Computed values

At the LAK on r²SCAN geometries level, an O atom (bonded to 1 In, 1 Ga and 2 Zn; to 1 In, 1 Ga and 1 Zn without the defect; 3.09 Å from the defect) at interstitial H (charge -1; as H on metal; nearest metals Ga at 1.6 Å, In at 2.6 Å, Zn at 2.7 Å, In at 3.4 Å and Ga at 3.6 Å) in amorphous InGaZnO4 of low density (4.75 g/cm³) (remark: such values missed their lab check; a learned potential made the glass; usually not the lowest form at this charge) shows a quadrupole coupling C_Q of ¹⁷O of 2.76 MHz.